PET-OMAD-S (machine-learned potential) gives AuCaAs [P63mc, no. 186] an isotropic shear modulus μ (Hill approximation) of 31.84 GPa, an E_VRH of 81.74 GPa, a c11 of 150.8 GPa, a c12 of 76.90 GPa, a c13 of 28.74 GPa and a c33 of 67.05 GPa.

PET-OMat-S (machine-learned potential) predicts that AgLaTe [P4/nmm, no. 129] has an isotropic shear modulus μ (Hill approximation) of 15.08 GPa, an E_VRH of 41.30 GPa, a c11 of 78.28 GPa, a c12 of 53.30 GPa, a c13 of 38.03 GPa and a c33 of 65.29 GPa.

MACE-MPA-0 (machine-learned potential) gives Ni4RhCoLu6 [I4/mmm, no. 139] an isotropic shear modulus μ (Hill approximation) of 43.11 GPa, an E_VRH of 112.8 GPa, a maximum zone-centre vibrational frequency of the computational cell of 140.7 cm⁻¹, a mixing energy relative to Lu3RhNi2 and Lu3CoNi2 in the P4/mmm structure of 3.741 meV/atom, a Poisson's ratio (Hill) of 0.308 and a polycrystalline longitudinal elastic wave velocity vl of 3.756 km/s.

BEEF-vdW predicts that AgSr2As [Fm-3m, no. 225] has an isotropic shear modulus μ (Hill approximation) of 22.42 GPa, an E_VRH of 55.06 GPa, a c11 of 80.01 GPa, a c12 of 10.58 GPa and a c44 of 16.61 GPa.